Computed values

Compound  System  Method  Remark  Result
gas-phase reaction TaH3 → TaH2 + H  -  r²SCAN-D4//PBE0-D3(BJ)  not checked against measurements; spin-orbit coupling is treated only roughly  bond dissociation enthalpy (BDE) at 298 K 304.5 kJ/mol
aminated monoclinic HfO2(001), with 3.8 bridging NH2 and 3.8 bridging OH per nm²  etch step *Hf + *NH2 + HCl(g) + H2O(g) → *Hf-Cl + H2O(g) + NH3(g) (HCl turning NH2 into NH3, with H2O as the proton's relay), 1.06 nm² cell  r²SCAN+rVV10  not checked against measurements; a barrierless path may exist; a lower path may exist; the barrier may be largely the molecule's release from another site; the surface is metastable, as it has a lower form  activation energy from the adsorbed state 0.43 eV; ETS relative to the separated reactants -0.77 eV; barrier for the reverse step, starting from the adsorbed products 1.08 eV